GGA-PBEsol run on tetragonal TiSi3C4 (P-4m2), -1.2% uniaxial strain along [001] finished: energy difference ΔE with respect to the unstrained lattice = 1.312 meV per atom, uniaxial stress (tension positive) = -3.066 GPa
r²SCAN run on NbWO5 (Pmmm) (remark: doubtful: it includes the strain energy of another functional's geometry) finished: formation energy = -2.44 eV per atom
PBE+U run on monoclinic Li2Ni3VO8 (P2/c) finished: largest local magnetic moment (spin contribution) = 1.180 μB
GGA-PBEsol run on rhombohedral CsAsF6 (R-3) (remark: doubtful; without LO-TO splitting) finished: top zone-centre optical mode = 628 cm-1
PET-MAD-S 1.6 (machine-learned potential) run on monoclinic ZrTa2Nb3N6 (Cm), -0.75% uniaxial strain along [001] finished: energy difference ΔE with respect to the unstrained lattice = 0.862 meV per atom, uniaxial stress (tension positive) = -3.372 GPa
PW91 run on HfCo2 (Fd-3m), at 6 GPa finished: DOS within ~0.2 eV of EF = 1.218 states/eV per atom
MACE-MPA-0 (machine-learned potential) run on Ti5CN4 (C2/m) (remark: without LO-TO splitting) finished: top zone-centre optical mode = 632 cm-1
r²SCAN run on MnCoPtNi (Pmmm), +1.5% biaxial strain in the (001) plane finished: magnetic moment = 1.71 μB/atom